DFT (PBEsol) gives Au₁₂ZnCu₃ in #229 a density of states within about 0.4 eV of the Fermi level of 0.282 states/eV per atom and an energy of mixing from Au3Cu and Au3Zn in the Pm-3m structure of -3.312 meV/atom. DFT (r2SCAN) predicts that ZrTa₃Ga₂ in #42 has a density of states within about 0.4 eV of the Fermi level of 0.458 states/eV per atom. MACE-MPA-0 (machine-learned potential) gives Al substituting for Fe (site 2 of 6) in MnFe9CoPt in P4mm (1 in 18) a substitution energy of -0.48 eV. DFT (r2SCAN) gives S substituting for Br in Cs2PdI2Br4 in I4/mmm (1 in 16) a lattice constant a of 8.559 Å, a lattice constant c of 9.008 Å, a mean distance from the doped site to its nearest neighbour of 2.254 Å and a change in volume per atom of -0.556 %. hybrid DFT (HSE06) gives Bi₂Ge₂O₇ in #12 a lattice constant a of 7.283 Å, a lattice constant b of 9.312 Å, a lattice constant c of 4.925 Å, a density of 6.821 g/cm³, a mean distance to the nearest neighbour of 1.847 Å and a β of the conventional cell of 100.2 °. OFR2 predicts that neutral antisite Cu on the Mg sublattice (Cu_Mg) (12-fold site) in Mg₂ScCu in #99 (simulation box of 32 atoms) has a density of states within about 0.4 eV of the Fermi level of 0.596 states/eV per atom. hybrid DFT (HSE06) predicts that a neutral Tl vacancy (V_Tl) (4-fold site) in Tl₂SnO₃ in #62 (simulation box of 48 atoms) has a computed widest gap near the Fermi level of 1.592 eV and a computed gap between filled and empty levels of 0.000 eV. PET-MAD-S 1.6 (machine-learned potential) predicts that CaIn₂SnBi₂ in #26 (remark: doubtful: it relaxed to a cell whose proportions differ from the given one's by over 8%; without LO-TO splitting) has a highest zone-center phonon of 193 cm⁻¹. HSEsol predicts that the (001) surface of Rh5In6 in Immm (13.6 Å film) has a density of states within about 0.2 eV of the Fermi level of 0.323 states/eV per atom. hybrid DFT (HSE06) gives HfTa₂Cr₈Al in #156 a density of states within about 0.4 eV of the Fermi level of 0.476 states/eV per atom. TM predicts that In incorporated on the Mg sublattice (In_Mg) in Sr₄Mg₃ in #65 (1 of 12 replaced) (remark: doubtful: it includes the strain energy of another functional's geometry) has a substitution energy of -0.67 eV. DFT (r2SCAN) gives Ag incorporated on the Zn sublattice (Ag_Zn) in AuCu₂Zn in #25 (1 of 8 replaced) a substitution energy of 0.53 eV. DFT (PBEsol) predicts that a neutral Ni vacancy (V_Ni) (next to 3 Fe, 5 Ni and 4 Pt) in Fe₂Pt₄Ni₅ in #12 (simulation box of 33 atoms) has a density of states within about 0.4 eV of the Fermi level of 1.101 states/eV per atom, a spin polarisation near the Fermi level of -36.39 %, a net spin moment of the cell of 29.58 μB and a largest spin moment on one atom of 3.034 μB. vdW-DF3-opt2 gives the (001) face of ordered Ga₀.₅Al₀.₅Cl₂ in #14 (4.7 Å thick film) (remark: doubtful: it includes the strain energy of another functional's geometry) a surface energy of 0.14 J/m². DFT (r2SCAN) gives the (110) face of AgCu in #123 (6.1 Å thick film) a surface energy of 1.24 J/m². DFT (PBEsol) predicts that the (10-10) surface of ZrOsAs in P-62m (5.7 Å film) has a surface energy of 2.28 J/m². optB88-vdW predicts that a neutral Al vacancy (V_Al) (site 4 of 5) in ordered SrGa₀.₅Al₃.₅ in #115 (vs. pure elements, 40 atoms/cell) (remark: doubtful: it includes the strain energy of another functional's geometry) has a formation energy of 1.01 eV. r2SCAN+rVV10 predicts that a neutral Sn-on-Cl antisite in SnClI in Pnma (24-atom cell) (remark: doubtful) has a net spin moment of the cell of 0.331 μB and a largest spin moment on one atom of 0.067 μB. PBEsol+DMFT predicts that CrHfAs₂ in #164 has a largest lasting moment of a d shell in the paramagnet of 3.265 μB and a largest instantaneous moment of a d shell of 3.520 μB. DFT (LDA) predicts that ordered YOBr₀.₅I₀.₅ in #99 has a shear modulus (Hill average) of 28.28 GPa, a Young's modulus (Hill average) of 68.81 GPa, an elastic constant C11 of 152.8 GPa, an elastic constant C12 of 35.35 GPa and an elastic constant C13 of 17.82 GPa. r2SCAN+D3(BJ) gives a neutral As vacancy in Rb2GeAs2 in Ibam (30-atom cell, from the pure elements) (remark: doubtful: it includes the strain energy of another functional's geometry) a formation energy of 1.84 eV. DFT (PBEsol) gives the (112̄0) face of Hf₄GaGeC₂ in #187 (6.5 Å thick film) a work function of 3.36 eV. DFT (r2SCAN) predicts that Ti₃RhCo₈ in #10 (remark: doubtful) has a lattice constant b of 3.592 Å, a density of 8.333 g/cm³, a β of the conventional cell of 107.0 ° and a mean distance from Co to its 12 nearest neighbours of 2.561 Å. DFT (r2SCAN) predicts that ordered Ba₀.₇₅Sr₀.₂₅Au₂AlSn in #107 has an energy of mixing from BaAu2AlSn and SrAu2AlSn in the P4/nmm structure of 0.846 meV/atom.